At the HSE06 level, the Al-Al pair (Al_{Si}–Al_{Si}) in 4H-carborundum (No. 186) (4H polytype, charge -1, spin 1/2, on the hexagonal site of Si and the hexagonal site of Si, about Cs symmetry, nucleus: C with 4 Si at 1.87 to 1.89 Å, 2.99 Å from the atom with the most spin, mean of 2 alike) shows a ¹³C hyperfine A-tensor eigenvalue closest to zero of -0.64 MHz, an A(¹³C) principal value (second largest in magnitude) of -1.20 MHz, a ¹³C hyperfine tensor eigenvalue with the largest absolute value of 6.62 MHz and a core-polarization contribution to the ¹³C isotropic hyperfine coupling constant of -2.74 MHz. According to r2SCAN, a freestanding (001) thin film (t = 3.08 nm) of diplatinum silicide (No. 139) (thickness 21 atomic layers, two Si-terminated surfaces, T = 300 K, I ∥ [010], resolved by atomic-sphere weights) has a proportion of conductance from surface states in the ballistic limit (weight within 5 Å of the surface exceeding 75%) of 0.0 %. According to r2SCAN, interstitial H near the interface of Al2O3 on cation-terminated In0.5Ga0.5As(001) (4.4 Å into the amorphous Al2O3 from interface 1, the upper cation-terminated (001) face of In0.5Ga0.5As against Al2O3, bonded to 1 O at charge +1, bonded to 1 Al at charge -1, Fermi level at the VBM of In0.5Ga0.5As, against H2 molecules) (remark: one site in one model; not converged with the cell's size; its depth differs with its charge; not checked against measurements) has an E_form(q = +1) of -1.12 eV. At the r2SCAN level, an In atom (bonded to 5 O at 2.05 to 2.22 Å) in amorphous indium gallium zinc oxide with an atomic ratio of In:Ga:Zn = 2:1:3 (non-defective cell, melt-quench realization 5) (remark: such values missed their lab check, which had only other elements; a learned potential made the glass) shows a C_Q(¹¹⁵In) of 218 MHz and an asymmetry parameter η of the electric field gradient tensor of 0.69. At the binary-encounter-Bethe (BEB) theory on Hartree-Fock orbitals with an ωB97M-V threshold level, gaseous Zr(tBu)(OMe)3 (name: (tert-butyl)trimethoxozirconium) (remark: not checked against measurements) shows a maximum total electron-impact ionization cross section of 27.9 Å² and a position of the maximum in the electron ionisation cross-section of 80 eV. At the r2SCAN+rVV10 level, an MFM capacitor at V = 0 (film: Pca21 Hf0.5Zr0.5O2 (001), both electrodes: TaN (111) with Ta termination) (8 cation planes thick, ordered alloy, rock-salt TaN strained to fit the film, abrupt single-domain model, polarization counted from cubic fluorite, with 1/2 O removed and 1/2 F added for each outermost cation at its top interface, at the bottom electrode) (remark: this method missed its lab check; an electrode reconstructed; includes any change in the interface's bonding) shows an n-type Schottky barrier for P away from the electrode relative to P toward it of -0.91 eV and an effective interfacial screening length of -0.065 Å. According to r2SCAN, an O atom (bonded to 2 Ga and 1 Zn; 3.70 Å from the defect) at an O vacancy with one H 2.7 Å away (charge -1; as H on metal; the missing O was bonded to 1 In and 2 Zn; the metals nearest to the vacant site are Zn at 1.2 Å, Zn at 1.8 Å, In at 2.3 Å, Ga at 2.9 Å and Ga at 2.9 Å) in InGaZnO4 with an amorphous structure (remark: not checked against measurements; a learned potential made the glass; metals trap two of the electrons, and in HSE06 such forms are almost never as stable as charge +1; without the cell's charged background, about 0.2 eV higher per unit of positive charge; with the core hole its sign may differ) has an initial-state contribution to the O 1s binding energy shift from the average over O atoms in the defect-free film of 0.06 eV and a change in the atom's initial-state O 1s binding energy on introducing the defect of -0.06 eV. At the HSE06 level, interstitial Cr in silicon carbodiimide nitride (No. 41) (remark: a lower state may be missing; a charge may not be stable; a further charge may be stable; the carriers may be the host's own; this method missed its lab check) shows a lowest stable net charge of -4 e. At the PBEsol level, the band of the umbrella of CH3 bonded to O (3 modes per cell) at the reacting site before the step O-H* + O-Hf(OMe)3* → (O)2Hf(OMe)2* + MeOH (earlier: Hf(OMe)4 monomer binds at O-H and loses OMe as MeOH) on amorphous SiO2 with 4.1 OH/nm² (1.5 nm² surface cell) (remark: such values missed their lab check in r2SCAN+rVV10; one small patch, and a learned potential made the glass) shows an intensity-weighted mean harmonic frequency of 1403 1/cm. At the r2SCAN level, an O atom (neighbours Zn at 1.92 Å (which has 3 O), In at 1.99 Å (5 O), In at 2.15 Å (6 O); 2.84 Å from the defect) at interstitial H (charge -1; as H on metal; nearest metals Zn at 1.7 Å, Zn at 1.7 Å, Ga at 2.6 Å, Ga at 3.1 Å and In at 3.3 Å) in amorphous indium gallium zinc oxide with an atomic ratio of In:Ga:Zn = 1:4:1 (remark: such values missed their lab check; a learned potential made the glass; usually not the lowest form at this charge) shows a ¹⁷O quadrupolar coupling constant C_Q of 4.67 MHz and an asymmetry parameter η of the electric field gradient tensor of 0.80. At the r2SCAN+rVV10 level, a single W adatom on Ta(110) with Ru in a quarter of its top layer (remark: not checked against measurements; the added element's arrangement is assumed) shows a lowest hopping diffusion barrier of 1.696 eV and an activation barrier for atomic exchange between the adatom and the surface layer of 1.124 eV. According to r2SCAN, the hcp Ru (20-21)[1-210] symmetrical tilt grain boundary containing Zn (substitutional at Ru site, 4.18 solute atoms/nm²) has a minimum Zn-Ru distance of 2.68 Å, a shortest Zn–Zn interatomic distance of 2.70 Å, a Q_Bader of solute Zn of 0.28 e and a segregation-induced normal expansion of the grain boundary, relative to the undecorated boundary of 0.03 Å. According to r2SCAN+rVV10//rev-vdW-DF2, the reaction Ni(iPr-dad)2* + O* → Ni(CH3CH(CH3)NCHCHNC(CH3)CH3)(iPr-dad)* + OH* on Ni(111) (iPr-dad: 1,4-diisopropyl-1,4-diazabutadiene) (remark: this method puts whole depositions too far uphill; its magnetic state may differ from rev-vdW-DF2's; close to its periodic image, so may depend on the cell's size) has a ΔE of reaction with adsorbates at infinite separation of -0.96 eV. At the PBEsol (partly with r2SCAN force constants) + T-matrix level, C substituting for In in zinc-blende indium monophosphide (q = 0, 1 unpaired e⁻, off-site C) (remark: not checked against measurements; leaves out scattering by the defect's spin or reorientation) shows a minimum resonant phonon-scattering frequency, sharp or broad, from the phase shifts δ(ω) of 2.9 THz. At the ωB97X-D3(BJ) level, the gas-phase formation of RhCl2F4 and HF from RhClF5 and HCl by protonolysis shows an entropy of activation ΔS‡ at 298 K and 1 bar for the quartet path, measured from the separated reactants of -121.5 J/(mol K) and a zero-point contribution to the activation enthalpy from separated reactants, quartet path of 9.2 kJ mol⁻¹. At the LAK on r2SCAN geometries level, β-Ga2O3 (C2/m) with Nb on 1.67% of the Ga sites (6.3×10²⁰ cm⁻³) (periodic array of neutral dopants, site beside 6 O, at the undoped r2SCAN lattice, site symmetry m, no spin-orbit coupling) (remark: the same calculation in HSE06 missed its lab check; dopant states pin the Fermi level, so the carrier count is an estimate) shows a rigid-band optical effective mass of the undoped host along the a axis at the same electron density of 0.378 m_0, a rigid-band optical effective mass of the undoped host along the b axis at the same electron density of 0.373 m_0 and a c*-axis optical effective mass of the pure host with the Fermi level rigidly shifted to give the same electron density of 0.365 m_0. At the CCSD(T)//ωB97X-D3(BJ) level, the gas-phase dissociative electron attachment e⁻ + SeMePh → SeMe⁻ + Ph (remark: not checked against measurements) shows a thermochemical onset at 0 K of 1.46 eV. At the HSE06 on r2SCAN geometries level, a Zn atom (bonded to 4 O; 3.25 Å from the defect) at interstitial H (charge -1; as a hydroxyl; nearest metals Zn at 2.5 Å, Zn at 2.6 Å, Zn at 2.7 Å, Zn at 2.7 Å and Zn at 2.8 Å) in amorphous In-Zn oxide (In:Zn = 1:3) (remark: such values missed their lab check; a learned potential made the glass; it may ionize in a larger cell; metals trap two of the electrons, and in HSE06 such forms are almost never as stable as charge +1; includes a lasting rearrangement of the glass) shows a zinc-67 quadrupolar coupling C_Q of -22.9 MHz. At the HISS level, interstitial Ga near the interface of amorphous Al2O3 on amorphous InGa3Zn2O8 (1.8 Å into the amorphous InGa3Zn2O8 from interface 1, bonded to 4 O at charge +3, bonded to 3 O + 1 Zn at charge +1) (remark: one site in one model; shallow levels aren't counted; includes a wider rearrangement of the stack; its depth differs with its charge) shows a stable charge state at the a-InGa3Zn2O8 VBM of 3 e and a q(EF = E_CBM), a-InGa3Zn2O8 of 1 e. According to LDA on r2SCAN+rVV10 geometries, a T-phase (P4mm) PbZr0.5Ti0.5O3 (001) layer between two grounded Ag (001) contacts (16 cation planes thick, ending in (Zr,Ti)O2 below and PbO above, ordered alloy, fcc Ag strained to fit the film, single domain) (remark: not checked against measurements; sensitive to the k-mesh; an interface reacted; a band edge may be pinned at the Fermi level) has a shift in the average of the top and bottom electron barriers on switching the polarization from down to up of 0.62 eV. According to optB86b-vdW on r2SCAN geometries, interstitial Sn in tantalum disilicide (No. 180) (remark: not checked against measurements; it pushes an atom of Si off its site) has an E_sol(Sn) vs. bulk Sn of 5.46 eV. At the PBE0-D3(BJ)/SMD//B3LYP-D4 level, Ge–Si bond oxidation by aqueous H2O2/HF in the GeH(SiH3)(OH)-SiH3 cluster model of SiGe (+3 explicit H2O, [preassociated etchant] = 1 M, stepwise oxidation) (remark: this method missed its lab check) shows a relative Gibbs energy of the pre-reactive complex (25 °C, separated reactants as zero) of 12.9 kJ mol⁻¹, a relative Gibbs free energy of TS1 (Si-F bond forming and 2 H transfers, 25 °C, separated reactants set to zero) of 64.3 kJ mol⁻¹, a Gibbs energy of the uncleaved intermediate referenced to infinitely separated reactants at 25 °C of 25.7 kJ mol⁻¹, a Gibbs energy of the second transition state relative to the separated reactants (Ge-O forms, Si-O forms, Ge-Si breaks, O-O breaks and 2 H transfers, 25 °C) of 77.9 kJ/mol and a G_rel of the product complex (25 °C, reference: infinitely separated reactants) of -422.0 kJ mol⁻¹. At the PBEsol level, Ti diffusion along the Cu(111)/N-terminated TiN(111) coincidence interface (4:3 surface unit cells, twist angle 30°, in-plane strain in TiN of -2.4% and -2.4%) (remark: the same calculation in r2SCAN missed its lab check; an idealized interface) shows an energy difference between substitutional Ti and the most stable state of Ti there of 0.00 eV and a relative energy of the substitutional Ti–vacancy pair on Cu sites, referenced to the most stable Ti state there of 0.20 eV. According to transition-state theory with Eckart tunneling on PBE0-D3(BJ)//ωB97X-D3(BJ), the gas-phase reaction MoH2Cp2 + Si(OOH)(OSiH3)3 → MoH(OOSi(OSiH3)3)Cp2 + H2 (second reactant: a molecular model of a hydroperoxide; surface modeled: silica) (remark: not checked against measurements; another of the model's groups binds in the highest saddle, which may lie too low) has a base-10 logarithm of the limiting high-pressure rate constant k∞ in cm³ molecule⁻¹ s⁻¹ at 100 °C of -35.4, a base-10 logarithm of the limiting high-pressure rate constant k∞ in cm³ molecule⁻¹ s⁻¹ at 200 °C of -31.4, a base-10 logarithm of the limiting high-pressure rate constant k∞ in cm³ molecule⁻¹ s⁻¹ at 300 °C of -28.8 and a base-10 logarithm of the limiting high-pressure rate constant k∞ in cm³ molecule⁻¹ s⁻¹ at 400 °C of -26.9. At the PBEsol level, the band of the bend of NH bonded to two Si (the 3rd highest in wavenumber of 3 such; one mode per cell) at the reacting site after the step N-H* + Si(nPr)Cl3 → N-Si(nPr)Cl2* + HCl on (0001) face of beta-Si3N4 carrying 6.0 NH2 sites and 6.0 NH sites per nm² (1.5 nm² surface cell) (remark: such values missed their lab check in r2SCAN+rVV10; the product may have lower forms) shows a harmonic wavenumber of 967 1/cm. At the HSE06 on r2SCAN geometries level, a metal with a share of the trapped electrons at an O vacancy (charge 0) in amorphous indium gallium zinc oxide with an atomic ratio of In:Ga:Zn = 3:1:2 (remark: such values missed their lab check; a learned potential made the glass; some sites include a lasting rearrangement of the glass) shows an average magnitude of C_Q(⁷¹Ga) over 6 such Ga sites of 15.3 MHz, a ⁷¹Ga nuclear quadrupole coupling constant C_Q (smallest absolute value, 6 sites with Ga in that position) of 9.9 MHz, a maximum magnitude of C_Q(⁷¹Ga) over 6 such Ga sites of 21.6 MHz and a std. dev. (1σ) of abs(C_Q) for ⁷¹Ga over 6 sites where the atom is Ga of 5.1 MHz. At the PBEsol on rescaled r2SCAN geometries level, He bound to the Co vacancy in cobalt monoaluminide (No. 221) (He adjacent to 8 Al and 6 Co, E_f(vacancy) included, reference states: He gas for the solute, pure Co for the removed atom) (remark: not checked against measurements; run without spin, though r2SCAN would give the crystal moments) shows an E_sol (no ZPE) of 2.95 eV and a heat of solution with the ZPE correction calculated in r2SCAN of 3.05 eV. According to r2SCAN, Ge on Mo's site in Mo2C (Pbcn) has a Ge Bader charge of 0.45 e, a μ(Ge) of 0 μB, a relaxation volume of 0.0 Å3, a minimum Ge-C distance of 2.19 Å and a minimum Ge-Mo distance of 2.67 Å. According to RPBE, N at the Σ5 (001) twist grain boundary in fcc Ir (one solute atom per 0.74 nm²) (remark: only its sign in r2SCAN was checked against measurements) has a Rice-Wang change in work of separation per solute atom, solute left in its as-cleaved position (negative if embrittling) of -1.47 eV. According to ωB97M-V/C-PCM//B3LYP-D4, aqueous Si-O scission with HF as the etching species (SiF3-OSi(OH)3 cluster for SiO2) (explicit solvation by 4 further H2O, 1 mol dm⁻³ etchant, by an associative mechanism) (remark: this method missed its lab check) has a Gibbs free energy of activation ΔG‡ at 25 °C for the greatest climb from the reactants or any previously reached minimum of 35.9 kJ mol⁻¹ and a log10 k (Eyring, per bond, k in s⁻¹, 25 °C, 1 M etchant) of 6.5. According to r2SCAN, As on Ga's site next to B on Ga's site in zinc-blende GaAs (F-43m) (charge 0) (remark: such values missed their lab check, which had only other elements; one k-point can split like atoms by about 0.3 eV) has a Ga 2p core-electron binding energy shift ΔCEBE referenced to defect-free bulk (initial-state model, mean of 2 atoms at a distance of 3.3 Å from the defect centre) of 0.05 eV, a Ga 2p core-electron binding energy shift ΔCEBE referenced to defect-free bulk (initial-state model, mean of 2 atoms at a distance of 3.4 Å from the defect centre) of 0.17 eV, a Ga 2p core-electron binding energy shift ΔCEBE referenced to defect-free bulk (initial-state model, mean of 2 atoms at a distance of 5.1 Å from the defect centre) of 0.04 eV, a Ga 2p core-electron binding energy shift ΔCEBE referenced to defect-free bulk (initial-state model, mean of 2 atoms at a distance of 5.2 Å from the defect centre) of 0.03 eV, a Ga 2p binding energy shift relative to defect-free bulk in the initial-state approximation (single atom 5.9 Å from the defect centre) of -0.12 eV and a Ga 2p binding energy shift relative to defect-free bulk in the initial-state approximation (single atom 6.3 Å from the defect centre) of -0.18 eV. According to HSE06, Ta substituting for Hf in ordered Hf0.5Zr0.5O2 (No. 7) (net magnetization 0 μB (q = -3), 1 μB (q = -4)) (remark: the host also self-traps holes; such values missed their lab check) has a PL band width W(0 K) for hole capture by the -4 state of 0.40 eV.